DFT results

The vacancy–N complex (V_O–N_O) in c-In2O3 (net spin 1 μB at charge +2 and 0 μB at charge +1, in a metastable form at charge +1) was studied in DD-r²SCAN + one-dimensional multiphonon theory with HSE06 coupling (remark: one charge is never the lowest (negative U); the host also self-traps holes; the repulsion is overstated; depends on where the coupling is taken; such values missed their lab check badly, and real capture can be far faster), where its direct multiphonon capture cross-section at 300 K (hole capture at charge +1) equals 3.1e-22 cm².

Ir at the Ti position in antiferrodistortive SrTiO3 (net spin 2 μB at charge +1 and 1 μB at charge 0) was studied in DD-r²SCAN + one-dimensional multiphonon theory with HSE06 coupling (remark: the carrier changes its orbital on the way; depends on the cell's size; may include a distortion of the host itself; from an extrapolated curve; depends on where the coupling is taken; such values missed their lab check badly, and real capture can be far faster), where its direct multiphonon capture cross-section at 300 K (hole capture at charge 0) equals 1.3e-18 cm².

Within HSE06 + one-dimensional multiphonon theory, C at the Al position in sapphire (Al2O3) (net spin 1 μB at charge -2 and 2 μB at charge -3) (remark: one charge is never the lowest (negative U); the spin is unsure; such values missed their lab check badly, and real capture can be far faster) is found to have a direct multiphonon capture cross-section at 300 K (electron capture at charge -2) of 1.2e-18 cm², a direct multiphonon capture cross-section at 150 K (electron capture at charge -2) of 9.5e-20 cm², a direct multiphonon capture cross-section at 450 K (electron capture at charge -2) of 4e-18 cm², a direct multiphonon capture coefficient at 300 K (electron capture at charge -2) of 2.3e-11 cm³/s and an activation energy of the capture cross-section near 300 K (electron capture at charge -2) of 0.08 eV.

Hg at the Ti position in rutile TiO2 (space group P4_2/mnm) (net spin 1 μB at charge -1 and 0 μB at charge -2) was studied in HISS + one-dimensional multiphonon theory with HSE06 coupling (remark: one charge is never the lowest (negative U); depends on the cell's size; the host also self-traps holes; from an extrapolated curve; other routes probably dominate; such values missed their lab check badly, and real capture can be far faster), where its direct multiphonon capture cross-section at 300 K (hole capture at charge -2) equals 6.6e-18 cm².

The F–Si complex (F_i–Si_C) in 4H-SiC (on the hexagonal site of C, net spin 0 μB at charge +1 and 1 μB at charge 0, in a metastable form at charge +1) was studied in HSE06 + one-dimensional multiphonon theory (remark: one charge is never the lowest (negative U); the carrier changes its orbital on the way; one vibration describes it poorly; from an extrapolated curve; other routes probably dominate; such values missed their lab check badly, and real capture can be far faster), where its direct multiphonon capture cross-section at 300 K (electron capture at charge +1) equals 2.8e-15 cm², its direct multiphonon capture cross-section at 150 K (electron capture at charge +1) equals 2.6e-16 cm², its direct multiphonon capture cross-section at 450 K (electron capture at charge +1) equals 6.6e-15 cm², its direct multiphonon capture coefficient at 300 K (electron capture at charge +1) equals 5.5e-08 cm³/s and its activation energy of the capture cross-section near 300 K (electron capture at charge +1) equals 0.07 eV.

The N–In complex (N_i–In_Ga) in wurtzite GaN (space group P6_3mc) (net spin 2 μB at charge +1 and 1 μB at charge 0, in a metastable form at charge 0) was studied in DD-r²SCAN + one-dimensional multiphonon theory with HSE06 coupling (remark: the pair isn't bound at some charges; such values missed their lab check badly, and real capture can be far faster), where its direct multiphonon capture cross-section at 300 K (hole capture at charge 0) equals 3.7e-21 cm².

As at the N position in wurtzite AlN (net spin 2 μB at charge +2 and 1 μB at charge +1) was studied in HISS + one-dimensional multiphonon theory with HSE06 coupling (remark: the spin is unsure; from an extrapolated curve; other routes probably dominate; such values missed their lab check badly, and real capture can be far faster), where its direct multiphonon capture cross-section at 300 K (hole capture at charge +1) equals 4.6e-21 cm².

Within HISS + one-dimensional multiphonon theory with HSE06 coupling, the H–Ta complex (H_i–Ta_Hf) in Hf1 O4 Zr1 (space group Pc) (net spin 1 μB at charge +1 and 0 μB at charge 0, in a metastable form at charge +1) (remark: one charge is never the lowest (negative U); a lower electronic state was found; one vibration describes it poorly; the host also self-traps holes; such values missed their lab check badly, and real capture can be far faster) is found to have a direct multiphonon capture cross-section at 300 K (hole capture at charge 0) of 4e-18 cm².

Within r²SCAN + one-dimensional multiphonon theory with HSE06 coupling, the vacancy–Li complex (V_O–Li_Ga) in β-Ga2O3 (on the Ga site with 4 O neighbours at a mean 1.84 Å and the O site with 3 Ga neighbours at a mean 1.91 Å, net spin 2 μB at charge +2 and 1 μB at charge +1) (remark: one charge would lose its carrier to a band; the host also self-traps holes; from an extrapolated curve; the repulsion is overstated; such values missed their lab check badly, and real capture can be far faster) is found to have a direct multiphonon capture cross-section at 300 K (hole capture at charge +1) of 6.5e-24 cm².

Within r²SCAN + one-dimensional multiphonon theory with HSE06 coupling, the O–F complex (O_i–F_i) in diamond cubic Si (net spin 1 μB at charge 0 and 0 μB at charge -1, in a metastable form at charge 0) (remark: one charge is never the lowest (negative U); such values missed their lab check badly, and real capture can be far faster) is found to have a direct multiphonon capture cross-section at 300 K (electron capture at charge 0) of 7.6e-16 cm².